| Crystal | Symmetry | System | Theory | Remark | Result |
|---|---|---|---|---|---|
| monoclinic Fe2TeSeS2 | Pm, No. 6 | - | DFT-r2SCAN | - | average DOS within approximately ±0.2 eV of the Fermi level 0.123 states/eV per atom |
| tetragonal intermetallic CrNi2Al3 | P4/mmm, No. 123 | biaxially strained by +2% in the (001) plane, cell otherwise fixed | BEEF-vdW | not the ground state | magnetic moment 0.00 μB per atom |
| tetragonal intermetallic PdPt4Ni3 | I4/mmm, No. 139 | - | DFT-PBEsol | - | shear sound speed (polycrystalline) 2.398 km/s; Debye temperature derived from elastic moduli 337.4 K |
| orthorhombic intermetallic LaPdAl | Pnma, No. 62 | - | DFT-r2SCAN | - | mean atomic volume 22.0 Å³ per atom |